Simulation summary

* rhombohedral Pb6SnS7 in R-3, uniaxially strained by -3% along [11-20]: PET-OMAD-S (machine-learned potential) energy relative to the unstrained cell 2.999 meV/atom, uniaxial stress, positive in tension -1.246 GPa